Simulation summary

DFT-r2SCAN gives tetragonal ScPdCuSi2 in I-4m2 a free-carrier plasma frequency of 5.36 eV, a root mean square (RMS) electron velocity on the Fermi surface of 7.41 ×10⁵ m/s, an electrical resistivity times electron MFP of 13.0 ×10⁻¹⁶ Ω m², a minimum plasma frequency of 4.79 eV, a maximum plasma frequency of 6.34 eV and a figure of merit ρλ along the optimal transport axis of 9.29 ×10⁻¹⁶ Ω m².

DFT-r2SCAN predicts that ScRuPdAl in P4mm has a free-carrier plasma frequency of 3.50 eV, a root mean square (RMS) electron velocity on the Fermi surface of 5.21 ×10⁵ m/s, an electrical resistivity times electron MFP of 22.4 ×10⁻¹⁶ Ω m², a minimum plasma frequency of 2.61 eV, a maximum plasma frequency of 3.87 eV and a figure of merit ρλ along the optimal transport axis of 20.3 ×10⁻¹⁶ Ω m².